Calculated properties

Hg1 Mg1 S4 Zn2 in P3m1, sulfur-site arsenic (next to 3 Hg and 1 Zn), 1 out of 16; GGA-PBE (remark: doubtful: the moment doesn't fit the electron count, so bands are partly filled on this k-mesh); total spin moment m_s of the cell: 0.559 Bohr magnetons; largest local spin magnetic moment μ_spin: 0.123 Bohr magnetons
Co1 Fe3 Ni1 Pd1 in Amm2; GGA-PBEsol; average DOS within approximately ±0.2 eV of the Fermi level: 0.858 states/eV per atom; DOS spin polarization near E_F: -53.05 %; largest local spin magnetic moment μ_spin: 2.772 Bohr magnetons
Fe2 O3 in R-3c, (0001) facet, d_slab = 6.6 Å; GGA-PBEsol; average DOS within approximately ±0.2 eV of the Fermi level: 0.781 states/eV per atom; DOS spin polarization near E_F: -92.17 %
Hf1 O8 Ti2 V1 in Cmm2, titanium-site gallium (site 2 of 2), 1 out of 4; GGA-PBEsol; ΔE_sub: 3.45 eV
Ce2 Cu5 Ni5 in Amm2; GGA-PBE (remark: doubtful); average DOS within approximately ±0.4 eV of the Fermi level: 1.351 states/eV per atom; DOS spin polarization near E_F: 13.94 %
Al1 C1 Nb1 Ti1 in P-6m2; r2SCAN+rVV10; average DOS within approximately ±0.4 eV of the Fermi level: 0.335 states/eV per atom
Al1 Ga3 In2 Sb6 in C222; GGA-PBE; E_form: 0.03 eV atom⁻¹
V2AlGaO6 in R3; SevenNet-0 (machine-learned potential); volume: 10.0 Å³/atom
β-Sn3N4, (0001) facet, d_slab = 3.5 Å; PET-OMAD-S+D3(BJ) (machine-learned potential); surface formation energy: 1.14 J m-2
As2Se3, sheet; HSE06@PBE; theoretical VBM–CBM gap: 2.10 eV
Al3 Cu2 in Immm, neutral copper monovacancy, 35-site supercell; GGA-PBEsol; average nearest-neighbor outward relaxation at the defect site: -0.018 angstrom; largest host-atom relaxation distance: 0.099 angstrom
TiMoC in P3m1, neutral C vacancy, 27-atom cell; GGA-PBEsol; average DOS within approximately ±0.4 eV of the Fermi level: 0.674 states/eV per atom
HfTa2Si6 in C222; GGA-PBEsol; average DOS within approximately ±0.2 eV of the Fermi level: 0.212 states/eV per atom
L12 Fe3Pt in Pm-3m, (111) surface, 4.3 Å film; SevenNet-0 (machine-learned potential); surface formation energy: 1.53 J m-2
Pt1 S2 in P-3m1, 2D form, 2 layers thick; rVV10; ionization potential: 5.67 eV
C2 Ge1 Si2 Sn1 in P3m1; PBE+D3(BJ) (remark: doubtful: it includes the strain energy of another functional's geometry); E_form: 0.37 eV atom⁻¹
ScInS3 in Cm, (010) surface, 7.6 Å film; GGA-PBE; electron affinity (EA): 4.89 eV
Mo1 Ni1 Si1 in F-43m, silicon-site aluminum, 1 out of 8; GGA-PBE; average DOS within approximately ±0.4 eV of the Fermi level: 1.007 states/eV per atom; DOS spin polarization near E_F: 23.74 %; total spin moment m_s of the cell: 12.03 Bohr magnetons; largest local spin magnetic moment μ_spin: 1.092 Bohr magnetons
ScAlN2 in P-4m2, neutral Sc vacancy, 32-atom cell, from the pure elements; GGA-PBE; E_f: 8.59 eV
Ge2 Mo1 Si2 W1 in C2/m, (110) facet, d_slab = 12.0 Å; GGA-PBEsol; surface formation energy: 2.06 J m-2
Al2 Cu1 Pt2 in P3m1, platinum-site ruthenium (next to 5 Al, 3 Cu and 3 Pt), 1 out of 12; GGA-PBE; average DOS within approximately ±0.4 eV of the Fermi level: 0.441 states/eV per atom
Pd1 Pt1 Si1 in I-4m2, (100) facet, d_slab = 10.1 Å; DFT-LDA; theoretical VBM–CBM gap: 0.00 eV
O12 Se1 Te3 in P-1; GGA-PBE; mean nearest-neighbour (NN) distance of selenium for a coordination number of 6: 1.857 angstrom
Cd1 O2 Zn1 in P3m1; GGA-PBEsol; lattice parameter a: 3.369 angstrom; lattice constant c: 5.615 angstrom; density ρ: 6.311 g/cm3; mean nearest-neighbour distance: 2.013 angstrom; mean nearest-neighbour (NN) distance of cadmium for a coordination number of 4: 2.161 angstrom